First-principles data

With r2SCAN, we obtain for the V(Ta)⁰ defect (site 1 of 2) in Ta2Mo3CrC6 (P3m1, trigonal) (vs. pure elements, 48 atoms/cell) an energy of formation of 4.32 eV.
Calculations on the V(Pt)⁰ defect (site 1 of 4) in Pt2Cu3 (Pm, monoclinic) (30-atom cell, Cu-rich growth conditions) with r2SCAN yield an energy of formation of 1.19 eV.
With PBEsol, we obtain for a neutral Ge vacancy (3-fold site) in a sheet of Ge2O3 (30-atom cell, Ge-rich) an energy of formation of 3.12 eV.
With r2SCAN+rVV10+SOC, we obtain for the V(La)⁰ defect (8-fold site) in La3Au8Al3 (P-1, triclinic) (vs. pure elements, 28 atoms/cell) (remark: doubtful: it includes the strain energy of another functional's geometry) an energy of formation of 3.93 eV.
With r2SCAN, we obtain for the V(Pd)⁰ defect in TiPtPd (Pnma, orthorhombic) (vs. pure elements, 24 atoms/cell) an energy of formation of 1.65 eV.
Calculations on the V(Bi)⁰ defect in CaBi2O6 (P4_2/mnm, tetragonal) (vs. pure elements, 36 atoms/cell) with r2SCAN yield an energy of formation of 10.48 eV.
Calculations on the V(Zn)⁰ defect (site 2 of 5) in CdZn7Se2Te6 (Pmm2, orthorhombic) (vs. pure elements, 32 atoms/cell) with PET-OMat-S (machine-learned potential) yield an energy of formation of 2.02 eV.
Calculations on the N(i)⁰ defect in Sc4CN (P2/m, monoclinic) (vs. pure elements, 24 atoms/cell) with HSE06 (remark: doubtful: it includes the strain energy of another functional's geometry) yield an energy of formation of -2.64 eV.
Calculations on the V(Ti)⁰ defect in CuTiO3 (P-1, triclinic) (vs. pure elements, 30 atoms/cell) with r2SCAN yield an energy of formation of 12.48 eV.
Calculations on the V(Au)⁰ defect in KAuSe2 (P4/mbm, tetragonal) (vs. pure elements, 32 atoms/cell) with r2SCAN yield an energy of formation of 1.82 eV.
With PBEsol, we obtain for a neutral Ga interstitial in NbGaF6 (P312) (24-atom cell, from the pure elements) an energy of formation of 1.32 eV.
Calculations on the Ga(Al)⁰ defect in chalcopyrite GaAlAs2 (I-42d, tetragonal) (vs. pure elements, 40 atoms/cell) with LDA (remark: doubtful: it includes the strain energy of another functional's geometry) yield an energy of formation of 0.34 eV.
With r2SCAN, we obtain for a neutral Ir-on-Zn antisite (next to 4 Ir and 6 Zn) in SrIr5Zn7 (C2) (26-atom cell, from the pure elements) an energy of formation of 1.41 eV.
Calculations on the Zr(Ti)⁰ defect in ZrTiN2 (I4_1/amd, tetragonal) (vs. pure elements, 32 atoms/cell) with PET-OMAD-S (machine-learned potential) yield an energy of formation of -0.07 eV.
Calculations on a neutral Te interstitial in CsTe2O6 (Fd-3m) (36-atom cell, from the pure elements) with HSE06 (remark: doubtful: it includes the strain energy of another functional's geometry) yield an energy of formation of 2.38 eV.
Calculations on a neutral vanadium-on-Al antisite defect in Zr2V3Al (R-3m, rhombohedral) (vs. pure elements, 24 atoms/cell) with mBEEF (remark: doubtful: it includes the strain energy of another functional's geometry) yield an energy of formation of 0.78 eV.
With MACE-MPA-0 (machine-learned potential), we obtain for a neutral Co vacancy (next to 4 Ag, 6 Co and 2 Ni) in Co4Ni3Ag (P2/m) (32-atom cell, from the pure elements) an energy of formation of 0.56 eV.
Calculations on the Zn(i)⁰ defect in Y4Au3Zn (Pmm2, orthorhombic) (vs. pure elements, 32 atoms/cell) with SOGGA (remark: doubtful: it includes the strain energy of another functional's geometry) yield an energy of formation of 0.40 eV.
Calculations on the V(P)⁰ defect (next to 1 Al and 3 Ga) in Ga2Al2NP3 (R3m, rhombohedral) (vs. pure elements, 32 atoms/cell) with r2SCAN yield an energy of formation of 3.37 eV.
With TM, we obtain for the Zn(Ni)⁰ defect (site 1 of 2) in TaNi6Zn (P-6m2, hexagonal) (vs. pure elements, 24 atoms/cell) (remark: doubtful: it includes the strain energy of another functional's geometry) an energy of formation of 0.14 eV.
Calculations on the V(Al)⁰ defect (next to 6 Al, 3 Cr and 3 Ti) in Ti3CrAl2C2 (P3m1, trigonal) (vs. pure elements, 32 atoms/cell) with mBEEF (remark: doubtful: it includes the strain energy of another functional's geometry) yield an energy of formation of 2.17 eV.
Calculations on the V(Ag)⁰ defect (site 3 of 3) in La4Pd2Ag5 (P-1, triclinic) (vs. pure elements, 33 atoms/cell) with r2SCAN+D3(BJ) yield an energy of formation of 0.51 eV.
With PET-OMAD-S (machine-learned potential), we obtain for the Sn(Pb)⁰ defect (site 2 of 5) in Pb5SnS3Se3 (Pm, monoclinic) (vs. pure elements, 24 atoms/cell) an energy of formation of 0.19 eV.
With HSE06, we obtain for the La(Fe)⁰ defect (site 2 of 2) in CaLa3Fe4O12 (Pm, monoclinic) (vs. pure elements, 40 atoms/cell) (remark: doubtful: it includes the strain energy of another functional's geometry) an energy of formation of -1.02 eV.
Calculations on a neutral Zn-on-Sn antisite in CdSnZn2O4 (Pm) (32-atom cell, from the pure elements) with LDA (remark: doubtful: it includes the strain energy of another functional's geometry) yield an energy of formation of 0.96 eV.
With r2SCAN, we obtain for the V(P)⁰ defect (next to 1 Nb and 5 Ta) in TaNbP2 (Pc, monoclinic) (vs. pure elements, 32 atoms/cell) an energy of formation of 4.57 eV.
With PET-OMAD-S (machine-learned potential), we obtain for the V(Sn)⁰ defect (site 2 of 4) in MgLa2Sn9 (P4/mmm, tetragonal) (vs. pure elements, 24 atoms/cell) an energy of formation of 0.59 eV.
Calculations on the N(i)⁰ defect in Mg2YPd5 (I4/mmm, tetragonal) (vs. pure elements, 32 atoms/cell) with PET-OMat-S (machine-learned potential) yield an energy of formation of 1.23 eV.
With MACE-MPA-0 (machine-learned potential), we obtain for a neutral H interstitial in Nb8Pd (I4/mmm) (27-atom cell, Pd-rich) an energy of formation of -0.35 eV.
With HSE06, we obtain for the Ga(In)⁰ defect (site 1 of 2) in In2GaAl3Sb6 (Pm, monoclinic) (vs. pure elements, 24 atoms/cell) (remark: doubtful: it includes the strain energy of another functional's geometry) an energy of formation of -0.02 eV.
Calculations on the Va(N)⁰ defect (site 4 of 4) in Zr4VCN4 (P1, triclinic) (vs. pure elements, 30 atoms/cell) with r2SCAN+D3(BJ)-ATM+SOC (remark: doubtful: it includes the strain energy of another functional's geometry) yield an energy of formation of 3.67 eV.
With PBEsol, we obtain for a neutral Ti vacancy in TiNi7 (Fm-3m) (32-atom cell, Ti-rich) an energy of formation of 2.90 eV.